According to PET-MAD-S 1.6 (machine-learned potential), Cu2CoS3 (copper cobalt sulfide) in Pmmn, no. 59 (uniaxial strain ε = -0.5% along [001]) has an atomic volume of 17.2 Å3/atom.

According to PET-OMat-S (machine-learned potential), Ba2Sb3AsP2 in P1, no. 1 has an atomic volume of 31.8 Å3/atom.

According to r2SCAN+D3(BJ), C4H5BrClN3 in P-1, no. 2 (remark: without LO-TO splitting) has an ω_max(Γ) of 3522 cm⁻¹.

According to MACE-MPA-0 (machine-learned potential), TaCrPt6 intermetallic in P-6m2, no. 187 has an atomic volume of 15.5 Å3/atom.